| Compound | Space group | Method | Result |
|---|---|---|---|
| BaSr2WO6 | P21/c, #14 | r2SCAN | per-atom electron population of the occupied Ba(5p) states 5.8; VBM-referenced center of mass of the occupied Ba 5p partial DOS -10.68 eV; per-atom electron population of the occupied W(5d) states 3.0; VBM-referenced center of mass of the occupied W 5d partial DOS -3.82 eV; per-atom electron population of the occupied O(2p) states 5.1; VBM-referenced center of mass of the occupied O 2p partial DOS -1.80 eV |
| RbBaVSe4 | P21/m, #11 | r2SCAN+rVV10 | per-atom electron population of the occupied Se(4p) states 4.8; VBM-referenced center of mass of the occupied Se 4p partial DOS -1.90 eV |
| C15H14ClN3O5 | P-1, #2 | r2SCAN+rVV10 | per-atom electron population of the occupied C(2p) states 2.7; VBM-referenced center of mass of the occupied C 2p partial DOS -5.05 eV; per-atom electron population of the occupied H(1s) states 0.6; VBM-referenced center of mass of the occupied H 1s partial DOS -6.02 eV; per-atom electron population of the occupied O(2p) states 4.5; VBM-referenced center of mass of the occupied O 2p partial DOS -3.93 eV |
| LaIrPdSn2 | P21/m, #11 | r2SCAN | per-atom electron population of the occupied Pd(4d) states 9.3; mean energy of the filled palladium 4d states measured from the Fermi level -3.23 eV; per-atom electron population of the occupied Sn(5s) states 1.3; mean energy of the filled tin 5s states measured from the Fermi level -7.80 eV; per-atom electron population of the occupied Sn(5p) states 2.7; mean energy of the filled tin 5p states measured from the Fermi level -3.06 eV |
| Cs6CrAs4 | P63mc, #186 | r2SCAN+rVV10 | per-atom electron population of the occupied Cs(5p) states 5.9; VBM-referenced center of mass of the occupied Cs 5p partial DOS -9.98 eV; per-atom electron population of the occupied Cr(3d) states 5.1; VBM-referenced center of mass of the occupied Cr 3d partial DOS -2.15 eV; per-atom electron population of the occupied As(4s) states 1.7; VBM-referenced center of mass of the occupied As 4s partial DOS -9.81 eV |
| AcAg2BSe4 | I222, #23 | r2SCAN | per-atom electron population of the occupied Se(4p) states 4.5; VBM-referenced center of mass of the occupied Se 4p partial DOS -4.07 eV |
| AmTeO5 | P-1, #2 | r2SCAN | per-atom electron population of the occupied Te(5p) states 1.2; VBM-referenced center of mass of the occupied Te 5p partial DOS -6.04 eV; per-atom electron population of the occupied O(2p) states 4.9; VBM-referenced center of mass of the occupied O 2p partial DOS -2.93 eV |
| ScMn2Si2 | I4/mmm, #139 | r2SCAN | per-atom electron population of the occupied Sc(3d) states 1.9; mean energy of the filled scandium 3d states measured from the Fermi level -2.08 eV; per-atom electron population of the occupied Mn(3d) states 5.9; mean energy of the filled manganese 3d states measured from the Fermi level -2.14 eV; per-atom electron population of the occupied Si(3p) states 3.2; mean energy of the filled silicon 3p states measured from the Fermi level -3.53 eV |